Formula	Symmetry	Case	measured	Theory	Remark	Result
Cu6 Fe1 Ge1 S8	#216	at 10 GPa	-	DFT (PBEsol)	doubtful	largest on-site spin moment 1.290 Bohr magnetons
LaY	R3m	-1.5% biaxial strain in the (0001) plane, other dimensions held	-	DFT (PBEsol)	-	density of states within about 0.2 eV of the Fermi energy 1.416 states/eV per atom; strain energy 4.365 meV/atom; half-trace of the in-plane stress tensor (compression negative) -1.445 GPa
potassium iodide	#225	-	electron mass 0.536 m_e (polaron mass, cyclotron resonance)	GLLB-SC	-	electron effective mass m* 0.37 m_e
O8 Si1 Sn3	#148	+1% uniaxial strain along [11-20]	-	r2SCAN meta-GGA	-	electron effective mass m* 0.21 m_e